Computed values

| Compound | Space group | Case | Method | Result |
|---|---|---|---|---|
| titanium diantimonide (TiSb2) | I4/mcm, No. 140 | - | r²SCAN+D4 | formation enthalpy -0.45 eV/atom |
| Ti2MoFe6 | I41/amd | (110) surface | DFT (r2SCAN) | surface energy γ 2.74 J/m^2 |
| Sr4NiO5 | Cmcm, No. 63 | - | r²SCAN+U | formation enthalpy -2.63 eV/atom |
| MnFeIn2O6 | Ibca | - | r²SCAN+U | formation enthalpy -1.85 eV/atom |
| LaPtAl | P-6m2 | (10-11) surface | DFT (r2SCAN) | surface energy γ 0.96 J/m^2 |
| La2AlTaO4N2 | I4/mmm, No. 139 | - | hybrid DFT (HSE06) | calculated E_gap 3.07 eV |
| KGe3N3 | P21/c | - | DFT (r2SCAN) | formation enthalpy -0.14 eV/atom |
| GaAl3O6 | R3 | - | DFT (r2SCAN) | formation enthalpy -2.99 eV/atom |
| Ba2Sr2BeO5 | P2_12_12_1, No. 19 | - | r²SCAN+rVV10 | volume 17.1 A^3/atom |
| YFe | Cmcm, No. 63 | - | DFT (r2SCAN) | volume 22.1 A^3/atom |
| TaVMn4 | F-43m, No. 216 | - | DFT (r2SCAN) | net spin moment 0.00 μB/atom |
| AgCuFe2Se4 | I-4, No. 82 | - | DFT (r2SCAN) | largest atom-resolved magnetic moment 3.45 Bohr magnetons; saturation magnetic polarisation Js 0.00 T; min(E_non-FM) − EFM -381 meV per magnetic atom |